When Sn_C–Vac_C in diamond (carbon) (charge +1, spin 1/2, about C2h symmetry, nucleus: Sn with 6 C at 2.09 to 2.10 Å, part of the defect, 2.09 Å from the atom with the most spin) is calculated with DD-PBE0 on HSE06 geometries (remark: the isotropic part lacks core polarization), the isotropic ¹¹⁹Sn hyperfine coupling a is 976 MHz and the axial ¹¹⁹Sn hyperfine coupling b (A∥ = a + 2b) is -17.4 MHz.